DFT results

Compound; Space group; System; Theory; Remark; Result
W2SSe3; P3m1; neutral Se-on-S antisite (site 2 of 2), 48-atom cell; r2SCAN+rVV10; -; "mean outward shift of the defect site's first shell of neighbours 0.034 Å; largest shift of a host atom 0.036 Å"
Sr2OTe(110); Cmcm; slab thickness = 16.2 Å; DFT (PBEsol); -; surface energy 0.68 J/m2
AsSe2; C2/m; sheet, 1 layer; rVV10; -; cleavage energy 0.39 J/m2
Ag4In; R-3m; -; PET-OMat-S (machine-learned potential); -; volume 19.2 Å³/atom
CaYAgCu; F-43m; neutral missing calcium atom (v_Ca), 32-atom cell, chemical potentials of the pure elements; r2SCAN+SOC; -; formation energy 2.11 eV
Nb5Si3; Fmmm; Ti substituting for Si (10-fold site), 1 in 12; DFT (r2SCAN); -; substitution energy 2.86 eV
ordered In0.5Ga0.5Cl3; -; two-dimensional structure; DFT (LDA); -; mean in-plane Young's modulus of the sheet 23.65 N/m
MoNi5; Cmmm; -; DFT (r2SCAN); -; density of states within about 0.4 eV of the Fermi level 1.028 states/eV per atom
Rb4Cd4O2SeS3; P1; -; hybrid DFT (HSE06); -; energy of mixing from Rb2Cd2OSe2 and Rb2Cd2OS2 in the C2/m structure 1.569 meV/atom
Mg3ZnSe4; I-42m; -; SCAN+rVV10; -; hole mass (harmonic mean over directions) 0.483 m_e
hexagonal tungsten disilicide; P6222; cobalt replacing silicon (Co_Si), 1 out of 18; TM; doubtful: it includes the strain energy of another functional's geometry; substitution energy 0.50 eV
La2ScAg; P4mm; (110) surface, 10.0 Å film; DFT (PBEsol); -; density of states within about 0.2 eV of the Fermi level 1.240 states/eV per atom
W3RhB3; Cmcm; sulfur replacing boron (S_B) (next to 2 B), 1 out of 18; DFT (PBEsol); -; density of states within about 0.4 eV of the Fermi level 0.395 states/eV per atom
Ir3Ni5Si8; Cm; neutral missing nickel atom (v_Ni) (next to 2 Ir, 2 Ni and 6 Si), periodic cell with 32 atoms; TM; -; density of states within about 0.4 eV of the Fermi level 0.257 states/eV per atom
TiMo2Si2C5; R3m; neutral missing silicon atom (v_Si) (site 1 of 2), periodic cell with 40 atoms; r2SCAN+SOC; -; density of states within about 0.4 eV of the Fermi level 0.375 states/eV per atom
NbAu2(001); Cmcm; slab thickness = 7.2 Å; DFT (LDA); -; work function 5.25 eV
ScTi3; P63/mmc; Lu substituting for Sc, 1 in 6; DFT (PBEsol); -; substitution energy 0.26 eV
AlInGaTe3; C2/m; -; DFT (PBEsol); doubtful: the cell and its end members may not have kept one structure; energy of mixing from In2GaTe3 and Al2GaTe3 in the C2/m structure 4.264 meV/atom
Sr4RhAg; C2/c; -; DFT (r2SCAN); -; volume 35.4 Å³/atom
Ca4Y3ScTe8; R-3m; -; DFT (r2SCAN); -; density of states within about 0.4 eV of the Fermi level 0.481 states/eV per atom
LaRhGe; C2/m; -; PET-OMat-S (machine-learned potential); without LO-TO splitting; highest zone-center phonon 254 cm-1
Hf3Se4Te2; C2/m; -; HSE06+D3; -; "lattice constant a 14.84 Å; lattice constant b 3.821 Å; lattice constant c 9.172 Å; density 7.421 g/cm³; mean distance to the nearest neighbour 2.704 Å; β of the conventional cell 107.8 °"
ordered MgS0.6Te0.4; Immm; -; PET-OMat-S (machine-learned potential); -; "shear modulus (Hill average) 38.69 GPa; Young's modulus (Hill average) 95.09 GPa; highest zone-centre vibration of the computed cell 316.6 cm⁻¹; Poisson's ratio (Hill average) 0.229; longitudinal speed of sound in a polycrystal 5.468 km/s; transverse speed of sound in a polycrystal 3.243 km/s"
Sr3MnN3(0001); P63/m; slab thickness = 13.0 Å; DFT (PBEsol); doubtful; magnetic moment 0.17 μB/atom